DFT results

P_Ni at the Σ11 (113)[1-10] symmetric tilt grain boundary in CaF2-type NiSi2, Γ = 1/0.72 atoms/nm² by RPBE (remark: not checked against measurements) => segregation energy from a substitutional site in bulk NiSi2 (negative if bound) (most stable site) -1.20 eV